Compound  Space group  Case  Method  Result
orthorhombic Cu2SiSe3  Imm2  -  GGA-PBEsol  incompressibility 76 GPa
tetragonal LiAg3I4  I-42m  -  r²SCAN  a-axis length 6.535 angstrom; lattice parameter c 13.06 angstrom; mass per unit volume 4.992 g/cm^3; average nearest-neighbour interatomic distance 2.800 angstrom; average distance d_avg from Ag to the 4 nearest atoms 2.849 angstrom
tetragonal ordered Sr0.8Ca0.2Te  I4/mmm  -  r²SCAN  m_h* (harmonic average over directions) 0.383 m₀
CaCd2ZnSe4  R3m  -  PET-MAD-S 1.6 (machine-learned potential)  E_f -1.05 eV atom⁻¹
monoclinic BaSrCaS3  C2/m  -  rev-vdW-DF2  atomic volume 27.6 Å^3/atom
tetragonal Ni5SbTe2  I4/mmm  under 4 GPa  r2SCAN+rVV10  average DOS within approximately ±0.2 eV of the Fermi level 0.663 states/eV per atom
tetragonal MgZn2WAs4  I-42m  -  PET-OMat-S (machine-learned potential)  incompressibility 55 GPa
monoclinic MgCd2BeTe4  Pm  -  PET-MAD-S 1.6 (machine-learned potential)  E_f -0.64 eV atom⁻¹